Computed values

Co6Ge5 (C2/m) by r²SCAN -> dNN(Co–Co) 2.28 Å, dNN(Co–Ge) 2.33 Å
ZrCu2Zn10 (#69) by r²SCAN -> dNN(Cu–Zn) 2.47 Å, dNN(Zn–Zn) 2.49 Å, dNN(Zr–Zn) 2.99 Å
ScRhSn4 (#140) by r²SCAN -> dNN(Rh–Sn) 2.80 Å, dNN(Sc–Sn) 3.02 Å
GdCo3O6 (#12) by r2SCAN+U -> dNN(Co–O) 1.91 Å, dNN(Gd–O) 2.31 Å